{"formula": "MgAg2Al", "sg": "Fm-3m", "xc": "DFT (r2SCAN)", "crystallographic density Dx [g/cc]": 6.600, "mean nearest-neighbour distance [Å]": 2.794, "lattice parameter a [Å]": 6.453, "average distance from the Al site to its 8 nearest neighbors [Å]": 2.794}
{"formula": "In2GaP3", "sg": "Cm", "case": "-1% biaxial strain in the (001) plane", "xc": "DFT-LDA", "lattice parameter a [Å]": 6.890, "b lattice parameter [Å]": 11.94, "length of lattice vector c [Å]": 7.000, "crystallographic density Dx [g/cc]": 4.789, "mean nearest-neighbour distance [Å]": 2.403, "shortest Ga–X distance (X in the first shell) [Å]": 2.343}
{"formula": "Co", "sg": "Fm-3m", "measured": "saturation moment per atom 1.7 μB (close-packed cubic)", "xc": "LDA+SOC", "magnetic moment per atom [Bohr magnetons per atom]": 1.63}
{"formula": "Li2Mn2PAs", "sg": "P4mm", "xc": "MACE-MPA-0 (machine-learned potential)", "bulk modulus [GPa]": 72}
{"formula": "Cd2InGa3O8", "sg": "R-3m", "case": "-1.2% biaxial strain parallel to (0001)", "xc": "DFT (PBE)", "computed VBM–CBM gap [eV]": 1.43}
{"formula": "Y2VCrO6", "sg": "P4/mmm", "xc": "TPSS", "magnetic moment per atom [Bohr magnetons per atom]": 0.48}
{"formula": "GePb8C", "sg": "Imm2", "xc": "DFT (r2SCAN)", "remark": "doubtful: it includes the strain energy of another functional's geometry", "formation energy per atom [eV/atom]": 0.57}
{"formula": "Li2Ag4O3", "sg": "P-3m1", "xc": "DFT (PBEsol)", "formation energy per atom [eV/atom]": -0.49}